Computed values

aluminium arsenite (space group No. 14) by r2SCAN+rVV10 => formation energy -2.26 eV/atom
TaB3 (space group No. 166) by GGA-PBE => formation energy -0.49 eV/atom
SrDy2O4 (space group Pnma) by HSE => formation energy -3.44 eV/atom
orthorhombic ScRuSi by r²SCAN => formation energy -0.94 eV/atom
ScRhSi (space group No. 62) by GGA-PBE => formation energy -1.11 eV/atom
BaCo3V2O8(OH)2 (space group No. 166) by r2SCAN+U => formation energy -2.02 eV/atom
Cs2SrMgBi2 (space group P21/m) by r2SCAN+rVV10 => formation energy -0.70 eV/atom
GdGaAl (space group No. 194) by r²SCAN => formation energy -0.62 eV/atom